{"compound": "CF2 adsorbed on AlN(0001), with three F for every four top Al atoms", "system": "coverage 1.00 per nm², reacted: split into C (on Al and N) and 2 × F (on Al), 2 C-F bonds opened", "method": "r2SCAN+rVV10", "remark": "not checked against measurements; the slab has an unscreened polarization field; other products may be lower", "adsorption energy with surface reaction, referenced to the gas-phase molecule (exothermic negative) [eV]": -4.98}
{"compound": "arsenic substituting for a threefold-coordinated silicon atom bonded to three nitrogen atoms close to the interface of SiO2 on Si3N4", "system": "d_int = 6.8 Å (in a-Si3N4, from interface #1)", "method": "r2SCAN meta-GGA", "remark": "one site in one model; a metastable level in HSE06; the same calculation in HSE06 missed its lab check", "thermodynamic transition level ε(0/-1) relative to the valence band maximum of amorphous Si3N4 [eV]": 2.40, "thermodynamic transition level ε(-1/-2) relative to the valence band maximum of amorphous Si3N4 [eV]": 2.52}
{"compound": "intermediate in the gas-phase formation of Ni(CH3)Cl and In(CH3)2Cl from NiCl2 and In(CH3)3 via ligand exchange", "system": "on the triplet surface, with both reactant-side and product-side bonds", "method": "ωB97X-D3(BJ)", "entropy difference ΔS vs. free reactants (298 K, 1 bar) [J/(mol K)]": -158.6, "total Hirshfeld charge of the reactant 1 fragment [e]": -0.18, "net spin population on the first reactant fragment": 1.86}
{"compound": "dissociation of adsorbed BH3 into adsorbed BH2 and H on N(CH3)2-precovered Mo(321) (3.6 N(CH3)2 per nm²)", "system": "lateral cell area: 1.11 nm²", "method": "optB88-vdW//rev-vdW-DF2", "remark": "the same calculation in rev-vdW-DF2 missed its lab check on clean surfaces' barriers; any barrier to entering the layer is left out", "transition-state energy referenced to the vapour-phase reactant [eV]": -2.40}
{"compound": "amorphous SiO2 with 4.1 OH per nm²", "system": "reaction O-H* + O-InEt2* → (O)2InEt* + C2H6 (later ligand exchange; following O-H* + InEt3 → O-InEt2* + C2H6; the grafted In is bonded to one O and one OH of the surface), 1.45 nm² cell", "method": "r2SCAN+rVV10", "remark": "one patch of a glass that a learned potential made", "final-state In–O bond length (new bond) [Å]": 2.00}
{"compound": "Si(100)-(2×1):Cl with one Cl per dimer atom", "system": "etch step ClF3(g) → ClF (near the surface, with no covalent bond to it) + F (held as an anion, near the surface but with no covalent bond to it) + F (on the site's own Si), with the surface's Si-Si parted (the first reaction of ClF3 near the Si-Si dimer bond of (*Si)2(*SiCl)SiCl), 1.18 nm² slab model", "method": "HSE06-D3(BJ)//r2SCAN+rVV10 with a ωB97M-V cluster correction", "remark": "r2SCAN+rVV10 missed its lab check on barriers; a spin crossing wasn't calculated; another bond may react more easily; the path was followed in a higher electronic state", "reaction barrier measured from the adsorbed initial state [eV]": 0.53, "ETS (relative to separated reactants) [eV]": 0.48, "Ea,overall (largest value of later-state energy minus earlier-state energy) [eV]": 0.53}
{"compound": "a-InGaZnO4 surface at a coverage of 6.9 OH/nm²", "system": "band of the O-H stretch of OH bonded to Ga (mixed with the O-H stretch of OH bonded to In and Zr; one mode per cell) at the reacting site after the step O-ZrCl3* + H2O → O-ZrCl2(OH)* + HCl (earlier: ZrCl4 binds at O-H and loses Cl as HCl), A_cell = 1.2 nm²", "method": "rev-vdW-DF2", "remark": "not checked against measurements; one small patch, and a learned potential made the glass; other bonds also changed, which the equation doesn't show; the product may have lower forms", "infrared intensity I⊥ (per cell, field perpendicular to the surface plane) [km/mol]": 11}
{"compound": "β-Ga2O3", "space_group": "C2/m", "system": "C on O's site next to a vacancy of O, on the O site with 3 Ga neighbours at a mean 1.91 Å and the O site with 4 Ga neighbours at a mean 2.01 Å, net spin 0 μB at charge 0 and 1 μB at charge -1", "method": "HISS", "remark": "one charge is never the lowest (negative U); one vibration describes it poorly; the host also self-traps holes; such values missed their lab check", "PL band width W(0 K) for hole capture by the -1 state [eV]": 0.48}
{"compound": "RhAl", "space_group": "Pm-3m, no. 221", "system": "vacancy-mediated bismuth diffusion, Al-site substitutional–vacancy pair, vacancy also on the Al site", "method": "r2SCAN meta-GGA", "net atomic charge of Bi from Bader analysis, lowest-energy state [e]": 0.49, "local magnetic moment on Bi in the most stable configuration [μB]": 0, "relaxation volume in the lowest-energy state [Å^3]": 6.7, "closest Bi-Rh contact in the lowest-energy structure [Å]": 2.62, "closest Bi-Al contact in the lowest-energy structure [Å]": 3.06}
{"compound": "monoclinic HfO2", "system": "mercury substituting for hafnium (HgHf), charge -1, spin 1/2, about C1 symmetry, nucleus: Hg with 6 O at 2.12 to 2.40 Å, part of the defect, 2.21 Å from the atom with the most spin", "method": "HSE06 hybrid DFT", "atomic spin population (Voronoi partitioning) [electrons]": 0.194, "s-projected spin magnetization within the atom's PAW sphere [electrons]": -0.026, "p-orbital spin population in the atom's PAW sphere [electrons]": -0.013, "integrated d spin density inside the atomic PAW sphere [electrons]": 0.216}
{"compound": "wurtzite GaN", "space_group": "P63mc", "system": "Al on Ga's site next to a vacancy of Ga, charge -1, C1 symmetry, atom: the defect's Al, with 4 N as neighbours", "method": "r2SCAN meta-GGA", "highest local vibrational mode (LVM) frequency with only this atom allowed to move [cm⁻¹]": 507, "middle principal Einstein frequency of the atom with the rest of the lattice held fixed [cm⁻¹]": 452, "Einstein-oscillator wavenumber ν̃_E for one atom vibrating along its axis of smallest force constant in an otherwise rigid lattice [cm⁻¹]": 435}
{"compound": "dissociation of adsorbed CH2NH2 into CHNH2* and H* on Al-terminated ZrAl3(110) (D0₂₃ structure)", "method": "rev-vdW-DF2", "remark": "this method missed its lab check", "activation energy from the adsorbed reactant [eV]": 1.39}
{"compound": "ZrN", "space_group": "Fm-3m, no. 225", "system": "yttrium substituting for zirconium (YZr), element-rich limits at μi = μi(pure element) or where a vacancy formation energy reaches zero, other compounds neglected", "method": "r2SCAN meta-GGA", "remark": "not checked against measurements", "solution energy of Y under Zr-rich conditions, relative to bulk Y [eV]": -0.37, "solution energy of Y under N-rich conditions, relative to bulk Y [eV]": -2.59}
{"compound": "baddeleyite (ZrO2)", "system": "carbon–titanium complex (CO–TiZr), charge -1, spin 1/2, on the O site with 4 Zr at a mean 2.21 Å, about C1 symmetry, nucleus: Ti with 6 O at 1.91 to 2.42 Å and 1 C at 1.99 Å, part of the defect, 1.99 Å from the atom with the most spin", "method": "DD-PBE0 on HSE06 geometries", "remark": "not checked against measurements; this charge is never the stable one", "quadrupole coupling constant eQV_zz/h for titanium-47 [MHz]": -52.3}
{"compound": "Si vacancy with added H near the interface of nitrided SiO2 on 4H-SiC(11-20)", "system": "2.2 Å on the 4H-SiC side of interface 1", "method": "r2SCAN meta-GGA", "remark": "one site in one model; the passivant doesn't stay bonded at the defect; the defect moves or rebonds away from this site; includes a wider rearrangement of the stack; its rebonding leaves an atom further out short of a bond; its depth differs with its charge; the same calculation in HSE06 missed its lab check", "+3/+2 trap level above the valence band edge of 4H-SiC [eV]": 0.32}
{"compound": "amorphous In-Zn oxide (In:Zn = 2:1)", "system": "O atom (bonded to 3 In and 1 Zn at 2.00 to 2.21 Å), defect-free, quenched sample 6", "method": "r2SCAN with semicore states", "remark": "such values missed their lab check; a learned potential made the glass", "¹⁷O quadrupole coupling constant (C_Q) [MHz]": 3.16}